When the Ruddlesden-Popper phase Ba₄Ti₃O₁₀ ((001) film at 0% biaxial strain, space group Fmm2) is calculated with GGA-PBEsol (remark: not checked against measurements), the strain energy with respect to the stress-free structure is 0.3 meV per formula unit and the mean in-plane stress (positive for tension) is 0.0 GPa.
We ran LDA on the Ruddlesden-Popper phase Ca₄Zr₃O₁₀ ((001) film at -2% biaxial strain, space group P21/c) (remark: not checked against measurements; the Ruddlesden-Popper cell can't hold tilts that may lower it) and found that its strain energy with respect to the stress-free structure is 234.6 meV per formula unit and its mean in-plane stress (positive for tension) is -6.4 GPa.